Computed values

With r2SCAN with HSE06 band edges, we obtain for an Au dopant on a Ga site (AuGa) in cubic ordered Ga0.75Al0.25P in P-43m (ordered phase of the alloy, optimal growth conditions for incorporation, chemical potentials of 0 eV (Au) and -0.74 eV (Ga) relative to their elemental references) (remark: not checked against measurements) a formation energy at the VBM for charge state +1 of 1.73 eV, a formation energy at the VBM for charge state 0 of 1.90 eV, a formation energy at the VBM for charge state -1 of 2.66 eV, a formation energy at the VBM for charge state -2 of 3.93 eV and a formation energy with the Fermi level at midgap of 1.52 eV.
With hybrid DFT (HSE06), we obtain for HfO2 with the monoclinic P21/c structure and dual cation substitution by Si (6.25%) and Sn (6.25%) (zero stress, one Hf28Si2Sn2O64 special quasirandom structure (SQS)) (remark: not checked against measurements) a mean optical dielectric constant of 4.20.